Calculated properties

AlN, magnesium incorporated on the aluminum sublattice complexed with hafnium incorporated on the aluminum sublattice, in its lowest form at each charge by HSE06 (remark: its two charges lie on unlike sites or axes; not checked against measurements) → E(+/0) - E_VBM 0.24 eV, pressure coefficient of the (+1/0) transition level relative to the valence band maximum -6 meV/GPa, d[EC − ε(+1/0)]/dP 49 meV/GPa
rutile GeO2 [P42/mnm], Os on Ge's site, in its lowest form at each charge by r²SCAN (remark: the spin is unsure; not checked against measurements) → E(+/0) - E_VBM 0.95 eV, pressure coefficient of the (+1/0) transition level relative to the valence band maximum -1 meV/GPa, d[EC − ε(+1/0)]/dP 52 meV/GPa
Si, silicon self-interstitial complexed with bismuth on a lattice site, net spin 1 μB at charge +2 and 0 μB at charge +1, in a metastable form at charge +1 by DD-r2SCAN (remark: one charge is never the lowest (negative U); it has rearranged away from the named sites; the pair isn't bound at some charges) → E(2+/+) - E_VBM 0.41 eV, E_CBM - E(2+/+) 0.74 eV
4H-SiC [P63mc], Mg on Si's site next to Ti on Si's site, on the quasi-cubic site of Si and the quasi-cubic site of Si, net spin 1 μB at charge -1 and 0 μB at charge -2 by DD-r2SCAN → E(-/2-) - E_VBM 1.27 eV, E_CBM - E(-/2-) 2.24 eV
zircon (ZrSiO₄), silicon vacancy defect, net spin 1 μB at charge -1 and 0 μB at charge -2, in a metastable form at charge -1 by HSE06 (remark: one charge is never the lowest (negative U)) → E(-/2-) - E_VBM 2.92 eV, E_CBM - E(-/2-) 3.53 eV
ordered In₀.₅Al₀.₅P [P-4m2], copper interstitial by HSE06 + a hydrogenic model with r2SCAN's band mass (remark: a lower state may be missing; less sure for a partly filled d or f shell; this method missed its lab check) → E(+/0) - E_VBM 2.22 eV, donor ionization energy (+/0) 0.05 eV
zinc-blende ZnS [F-43m], vanadium incorporated on the zinc sublattice by DD-RSH-CAM (remark: less sure for a partly filled d or f shell; this method missed its lab check) → E(+/0) - E_VBM 2.06 eV, donor ionization energy (+/0) 2.04 eV
ZnO, hydrogen interstitial complexed with indium incorporated on the zinc sublattice, net spin 1 μB at charge +1 and 0 μB at charge 0, in a metastable form at charge +1 by HISS (remark: one charge is never the lowest (negative U); the pair isn't bound at some charges; this method missed its lab check) → E(+/0) - E_VBM 1.75 eV, donor ionization energy (+/0) 1.71 eV
Si₂CN₄ [Aea2], sodium incorporated on the silicon sublattice by G0W0@r2SCAN + r2SCAN relaxation energies (remark: the host's gap may be too narrow; not converged with the cell's size; not checked against measurements) → acceptor ionization energy (0/-) 2.17 eV, E(-/2-) - E_VBM 3.58 eV
c-BN, nitrogen self-interstitial, net spin 1 μB at charge 0 and 0 μB at charge -1 by HSE06 → acceptor ionization energy (0/-) 3.33 eV, E_CBM - E(0/-) 2.46 eV
corundum (Al₂O₃), nitrogen incorporated on the oxygen sublattice complexed with germanium incorporated on the aluminum sublattice, in its lowest form at each charge by r²SCAN (remark: the pair may not be bound; its two charges lie on unlike sites or axes; not checked against measurements) → E(0/2-) - E_VBM 5.63 eV, pressure coefficient of the (0/-2) transition level relative to the valence band maximum 40 meV/GPa, d[EC − ε(0/-2)]/dP 9 meV/GPa
interstitial metal atom, Ag, in a-SiN:H with hydrogen concentration of 20 at.%, mean over cells' lowest sites by DD-PBE0 on r2SCAN geometries (remark: not checked against measurements; the glass is a bond-switching model; the guest binds to a flaw of the glass in some cells) → E(+/-) - E_VBM 3.51 eV
ordered GeSe₀.₂₅S₀.₇₅ [P-1], tantalum interstitial, an ordered alloy by DD-RSH-CAM (remark: a lower state may be missing; spin-orbit coupling matters here, and is left out; less sure for a partly filled d or f shell; a charge may not be stable; this method missed its lab check) → E(4+/3+) - E_VBM 0.29 eV, E_CBM - E(4+/3+) 1.29 eV
ordered Hf₀.₅Zr₀.₅O₂ [P2₁], iron interstitial, an ordered alloy by HSE06 (remark: a lower state may be missing; less sure for a partly filled d or f shell; the host's gap may be too narrow; this method missed its lab check) → E(-/2-) - E_VBM 5.28 eV, E_CBM - E(-/2-) 0.45 eV
beta-Ga₂O₃, gallium vacancy defect complexed with zirconium incorporated on the gallium sublattice, on the Ga site with 4 O neighbours at a mean 1.84 Å and the Ga site with 4 O neighbours at a mean 1.84 Å, net spin 1 μB at charge -1 and 0 μB at charge -2, in a metastable form at charge -1 by r²SCAN (remark: it has rearranged away from the named sites; one charge is never the lowest (negative U); this method missed its lab check) → E(-/2-) - E_VBM 0.71 eV, E_CBM - E(-/2-) 2.32 eV
CuAu-I ordered InGaAs2 [P-4m2], Ir on Ga's site, an ordered alloy, in its lowest form at each charge by DD-r2SCAN (remark: the spin is unsure; not checked against measurements) → E(+/0) - E_VBM 0.39 eV, pressure coefficient of the (+1/0) transition level relative to the valence band maximum -6 meV/GPa, d[EC − ε(+1/0)]/dP 106 meV/GPa